According to LDA, AlIn3N2PAs (Pm) (remark: doubtful: it includes the strain energy of another functional's geometry) has a mixing energy relative to In₄N₂PAs and Al₄N₂PAs in the Pmm2 structure of 17.59 meV atom⁻¹.